Calculated properties

Au₃PtZr₂ [No. 99], Mo at the Zr position (Mo_Zr) (next to 6 Au and 4 Pt), sublattice concentration 1/8; DFT (PBEsol); DOS within ~0.4 eV of EF 0.472 states/eV per atom; electron spin polarization in an energy window around EF 3.35 %; total magnetic moment per cell 0.744 μB; maximum local spin moment 0.743 μB